First-principles data

We ran DD-r2SCAN on a nearest-neighbor H<sub>i</sub>–Mg<sub>Si</sub> pair in α-quartz O<sub>2</sub>Si (spin magnetic moments of 1 and 0 μB in charge states -2 and -3, respectively) (remark: one charge is never the lowest (negative U); the pair isn't bound at some charges; an unsure charge correction; one vibration describes it poorly; such values missed their lab check) and found that its Huang Rhys factor (charge -2, from the geometry of charge -3) is 99, its effective phonon energy (charge -2, along the -2/-3 configuration coordinate) is 34 meV, its Huang Rhys factor (charge -3, from the geometry of charge -2) is 47, its effective phonon energy (charge -3, along the -2/-3 configuration coordinate) is 65 meV and its emission width at 0 K (hole capture at charge -3) is 0.67 eV.
When the point defect Au<sub>i</sub> in baddeleyite-type HfO<sub>2</sub> (spin magnetic moments of 1 and 0 μB in charge states +2 and +1, respectively) is calculated with HISS (remark: one charge is never the lowest (negative U); one vibration describes it poorly; such values missed their lab check), the Huang Rhys factor (charge +2, from the geometry of charge +1) is 140, the effective phonon energy (charge +2, along the +2/+1 configuration coordinate) is 13 meV, the Huang Rhys factor (charge +1, from the geometry of charge +2) is 130, the effective phonon energy (charge +1, along the +2/+1 configuration coordinate) is 13 meV and the emission width at 0 K (electron capture at charge +2) is 0.39 eV.